When ordered SnCd1.5Hg1.5SeTe3 in No. 1 is calculated with DFT (r2SCAN), the hole effective mass (harmonic mean over directions) is 0.472 m₀.
We ran r2SCAN+rVV10 on LaCe2Fe3Ge9 in No. 42 and found that its near-Fermi-level density of states (DOS, window half-width ≈ 0.4 eV) is 1.107 states/eV per atom.